First-principles data

Calculations on the oxygen dangling bond (two aluminum neighbors) with added hydrogen close to the interface of amorphous Al2O3 on single-layer MoS2 (1.2 Å from interface 1 on the amorphous Al2O3 side) with HSE06+D3(BJ) (remark: one site in one model; a lower structure may be missing; not checked against measurements) yield a binding energy (positive if bound) relative to interstitial H 6.5 Å into the amorphous Al2O3 (Fermi level at mid-gap of monolayer MoS2) of 1.62 eV and a binding energy (positive if bound) relative to interstitial H 6.5 Å into the amorphous Al2O3 (Fermi level at the CBM of monolayer MoS2) of 1.62 eV.